DFT results

When the gas-phase silylation reaction MoO₂Cl₂ + SiH₄ → MoO₂(SiH₃)Cl + HCl is calculated with ωB97X-D3(BJ) (remark: a species has a lower, rearranged form), the newly formed Mo–Si bond distance in product 1 is 2.55 Å, the Mayer bond order of the new Mo-Si bond in the first product is 0.93 and the charge on Mo in the first product from Hirshfeld population analysis is 0.78 e.
We ran ωB97X-D3(BJ) on the gas-phase silylation reaction MoF₅ + SiH₄ → Mo(SiH₃)F₄ + HF and found that its newly formed Mo–Si bond distance in product 1 is 2.51 Å, its Mayer bond order of the new Mo-Si bond in the first product is 1.00, its charge on Mo in the first product from Hirshfeld population analysis is 0.84 e, its H-F distance (new bond, second product) is 0.93 Å and its Mayer bond order of the new H-F bond in the second product is 0.97.
We ran ωB97X-D3(BJ) on the gas-phase silylation reaction MoO₂I₂ + SiH₄ → MoO₂(SiH₃)I + HI (remark: a species has a lower, rearranged form) and found that its newly formed Mo–Si bond distance in product 1 is 2.55 Å, its Mayer bond order of the new Mo-Si bond in the first product is 0.93 and its charge on Mo in the first product from Hirshfeld population analysis is 0.71 e.
When the gas-phase silylation Mo(CH2CHCH2)Cp(CO)2 + SiH4 → Mo(CH2CHCH2)(SiH3)(CO)2 + CpH is calculated with ωB97X-V, the newly formed Mo–Si bond distance in product 1 is 2.37 Å, the Mayer bond order of the new Mo-Si bond in the first product is 1.08 and the charge on Mo in the first product from Hirshfeld population analysis is 0.33 e.